Computed values

We ran PET-OMAD-S (machine-learned potential) on Cd4SeS3 [Amm2] and found that its cell volume per atom is 26 Å³/atom.
We ran r2SCAN on an aluminum-on-nickel substitution (Al_Ni) in wolframite NiWO4 (1 out of 4) (remark: not the ground state; doubtful) and found that its substitution energy is -3.7 eV.
We ran LDA on ScIr6Si4 [P-6m2] and found that its electronic density of states near the Fermi level (within about 0.4 eV) is 0.359 states/eV per atom.
When a (100)-oriented film of PdAu4Ag3 (thickness ≈ 10 Å, indexed as {110} in the underlying tetragonal cell, Cd substituted for the outermost Ag) is calculated with r2SCAN (remark: doubtful), the electronic density of states near the Fermi level (within about 0.2 eV) is 0.277 states/eV per atom.
When a 2D sheet of ZrBrCl [P21/m] (1L) is calculated with HSE03, the computed minimum vertical band gap is 0.955 eV and the hole eff. mass (directional harmonic avg.) is 0.953 m_0.
We ran HSE06 on Ag2Sb2Se5S [Cm] and found that its computed energy gap is 0.0 eV.
We ran PBEsol on the (101) facet of Ag5Cu2 [I4/mmm] (11.3-Å-thick slab) and found that its surface energy σ is 1.3 J m-2.
When In substituting for Po in Cs2PoBr6 [Fm-3m] (1 in 4) is calculated with PBEsol (remark: doubtful: the moment doesn't fit the electron count, so bands are partly filled on this k-mesh), the net spin magnetic moment per cell is 0.520 μB and the largest on-site spin moment is 0.051 μB.
When a lithium-on-gold substitution (Li_Au) in NbAu2 [Cmcm] (1 out of 24) is calculated with PBEsol, the substitution energy is 0.3 eV.
When a 2D sheet of ZnBr2 is calculated with HISS, the computed largest energy gap near the Fermi level is 5.441 eV and the computed E_LUMO − E_HOMO is 5.441 eV.
When LuCr4Al8 [I4/mmm] is calculated with PBEsol+DMFT, the long-time d-shell moment in the paramagnet (maximum over sites) is 0.699 μB and the largest instantaneous d-shell magnetic moment is 2.119 μB.
We ran HSE06 on the (010) facet of Ag2CdSiS3Te [Cm] (11.8-Å-thick slab) and found that its computed minimum vertical band gap is 2.324 eV.
We ran PBEsol on the (100) surface of Cs2TeCl4Br2 [I4/mmm] (7.5 Å film) and found that its EA is 3.8 eV.
We ran MACE-MPA-0 (machine-learned potential) on a neutral gold-site vacancy (V_Au) (4-fold site) in Ba2PdAu3Zn4 [P-4m2] (pure-element reservoirs, 30-atom supercell) and found that its formation energy E_f is 1.0 eV.
We ran OFR2 on Ga4NPAs2 [Pmm2] and found that its electronic density of states near the Fermi level (within about 0.4 eV) is 0.034 states/eV per atom.
We ran WC on the (110) facet of ordered Hf0.5Zr1.5Pd [P4mm] (9.3-Å-thick slab) and found that its electronic density of states near the Fermi level (within about 0.2 eV) is 1.045 states/eV per atom.
We ran PET-MAD-S 1.6 (machine-learned potential) on KCd2Zn2As3 [R-3m] and found that its cell volume per atom is 24 Å³/atom.
When a chlorine-on-iodine substitution (Cl_I) (site 2 of 3) in La6Ge3I5 [P-1] (1 out of 10) is calculated with HSE06, the electronic density of states near the Fermi level (within about 0.4 eV) is 0.206 states/eV per atom.
We ran PBEsol on a neutral bromine interstitial (Br_i) in Ba2CN2Br2 [C2/m] (periodic cell with 28 atoms) and found that its net spin magnetic moment per cell is 1 μB and its largest on-site spin moment is 0.146 μB.
We ran PBEsol on TaCo6Al5 [Cmmm] and found that its computed energy gap is 0.0 eV.
We ran WC on the (001) facet of Cu2Al [Cmcm] (4.2-Å-thick slab) (remark: doubtful: it includes the strain energy of another functional's geometry) and found that its surface energy σ is 1.6 J m-2.
When the (100) surface of La4CoBi2 [I4/mmm] (7.4 Å film) is calculated with HSE06, the electronic density of states near the Fermi level (within about 0.2 eV) is 0.673 states/eV per atom.
When CsPS3 [Immm] is calculated with AM05 (remark: doubtful: it includes the strain energy of another functional's geometry), the ΔEf is -0.7 eV/atom.
We ran r2SCAN+SOC on neutral tellurium on the antimony site (Te_Sb) in AuSbTe2 [Cmmm] (periodic cell with 32 atoms) and found that its electronic density of states near the Fermi level (within about 0.4 eV) is 0.462 states/eV per atom.
When a neutral Na vacancy (site 1 of 2) in Na2CdMnCl6 [R3] (30-atom cell, from the pure elements) is calculated with LDA (remark: doubtful: it includes the strain energy of another functional's geometry), the formation energy E_f is 3.6 eV.
We ran PBEsol on Y6In2N [Fm-3m] and found that its cell volume per atom is 24 Å³/atom.
When Ir2NiGe4 [C2/m] is calculated with MACE-MPA-0 (machine-learned potential), the ΔEf is -0.2 eV/atom.
When a neutral Mn-on-Ca antisite (site 3 of 5) in Ca5MnP4 [Cm] (30-atom cell) is calculated with r2SCAN+rVV10 (remark: not the ground state), the computed largest energy gap near the Fermi level is 0.670 eV and the computed E_LUMO − E_HOMO is 0.670 eV.
We ran r2SCAN+rVV10 on InGa5Al2As8 [C2] and found that its cell volume per atom is 23 Å³/atom.
We ran BLYP+D3(BJ) on Cs2NH5 [Cm] (remark: doubtful: it relaxed to a cell whose proportions differ from the given one's by over 8%) and found that its frequency of the lowest Γ-point optical mode (negative values denote imaginary frequencies) is 37.84 cm⁻¹.
We ran r2SCAN on a mercury-on-aluminum substitution (Hg_Al) (site 1 of 2) in InGaAl2N4 [I-4] (1 out of 8) and found that its net spin magnetic moment per cell is 0.998 μB and its largest on-site spin moment is 0.161 μB.
When the (100) facet of HfFe4Ge2 [P42/mnm] (6.9-Å-thick slab) is calculated with SevenNet-l3i5 (machine-learned potential), the surface energy σ is 1.4 J m-2.